crystal & space group & functional & result \\
\hline
CdS(110) (F4̄3m) on top of Zn₃P₂(100) (P4₂/nmc), coincidence cell 2 & - & r2SCAN+rVV10 with HSE06 band edges & valence-band edge of the film above that of the substrate -1.55 eV; conduction-band edge of the film above that of the substrate -0.607 eV \\
SnIn₂MgN₄ & Pmn2₁, #31 & DFT (r2SCAN) & bulk modulus 136 GPa \\